DFT results

| formula | symmetry | case | theory | result |
|---|---|---|---|---|
| barium zinc niobate (Ba3ZnNb2O9) | P-3m1, no. 164 | - | DD-r2SCANH with spin-orbit coupling | calculated band gap 5.08 eV |
| Dy4Cu3Ga | R-3m | (01-15) surface | r2SCAN | electron work function 3.22 eV |
| AsPt5Tl | P4/mmm, no. 123 | - | r2SCAN | volumetric mass density 17.77 g cm⁻³; energy relative to the most stable decomposition products 35 meV per atom; cohesive energy 4.94 eV atom⁻¹; DOS at E_F 0.17 per eV per atom |
| O8S2Sm2Ta3 | Pbam, no. 55 | - | r2SCAN | cell volume per atom 14.3 Å3/atom |